At the r²SCAN level, V2NiPd9 (P4/mmm, No. 123) shows a states at the Fermi level of 1.12 per eV per atom.

At the r²SCAN level, Nb2VCo3 (P63/mmc, No. 194) shows an interband ε2 (3 eV) of 23 and an interband ε2 (5 eV) of 11.

According to r2SCAN+U, Cu6TaO8 (F222, No. 22) has a field gradient Vzz (Ta) of -4.75 ×10²¹ V/m², a field gradient's asymmetry (Ta) of 0.59, a quadrupole coupling size (Ta) of 364 MHz and a highest NQR line (Ta) of 75.2 MHz.

At the r²SCAN level, BiZrO4 (Cmmm) shows an interband ε2 (3 eV) of 2.3 and an interband ε2 (5 eV) of 1.4.

According to HSE, C18H15N3O (P21, No. 4) has a calculated least direct gap of 3.86 eV and a calculated band gap with spin-orbit coupling of 3.83 eV.

According to r2SCAN+rVV10, RbSnBrF2 (P21/m) has an energy of formation of -2.23 eV per atom.

At the r²SCAN level, LaGa2Al4 (Cmmm) shows a states at the Fermi level of 0.49 per eV per atom.

At the r²SCAN level, Y6Rh5Pt (Cmmm, No. 65) shows a mean Bader charge (Y) of 1.64 e, a mean Bader charge (Rh) of -1.59 e and a mean Bader charge (Pt) of -1.85 e.